DFT results

crystal, case, theory, remark, thermochemical threshold energy at 0 K [eV]
gas-phase ion-pair formation e⁻ + HfCl4(py) → HfCl3(py)⁺ + Cl⁻ + e⁻, py: pyridine, PBE0-D3(BJ)//ωB97X-D3(BJ), not checked against measurements, 6.76
gas-phase dissociative electron attachment e⁻ + InEt(hmds) → InEt + hmds⁻, hmds: bis(trimethylsilyl)amido, B2GP-PLYP-D3(BJ)//ωB97X-D3(BJ), not checked against measurements, -0.40
gas-phase DI process e⁻ + As(SiH3)2 → As(SiH3)⁺ + SiH3 + 2e⁻ accompanied by isomerization of the fragment ion, -, CCSD(T)//ωB97X-D3(BJ), not checked against measurements, 10.96
loss of Cl⁻ from ZrCl3(OSiH3) on gas-phase electron attachment to leave neutral ZrCl2(OSiH3), -, PBE0-D3(BJ)//ωB97X-D3(BJ), not checked against measurements, 1.43
gas-phase dissociative ionization e⁻ + GeMe(NH2)2 → Ge(NH2)2 + CH3⁺ + 2 e⁻, -, r²SCAN-D4//ωB97X-D3(BJ), not checked against measurements, 11.16
gas-phase dissociative ionization e⁻ + Mo(CO)3(PMe3) → Mo(CO)2(PMe3)⁺ + CO + 2 e⁻, -, r²SCAN-D4//ωB97X-D3(BJ), not checked against measurements, 8.70
"e + BH(OH)2 → H + B(OH)2+ + 2e (dissociative ionization, gas phase)", -, r²SCAN-D4//ωB97X-D3(BJ), not checked against measurements, 11.20
dissociative electron attachment to gas-phase HNSi yielding SiN⁻ + H, parent molecule: iminosilylene, r²SCAN-D4//ωB97X-D3(BJ), not checked against measurements, 2.46